First-principles data

Lu3Cr13B2 (space group P6/mmm) | DFT (PBE) | volume per atom 13.6 A^3/atom
SrFeNO2 (space group P4/mmm), at 7.5 GPa | r2SCAN meta-GGA | DOS within ~0.2 eV of EF 0.383 states/eV per atom | DOS spin polarization near EF 29.80 % | max. atomic spin moment ms 2.506 Bohr magnetons